Computed values

- Mg3HfIr4 in P4/mmm: r2SCAN heat of formation -0.65 eV atom⁻¹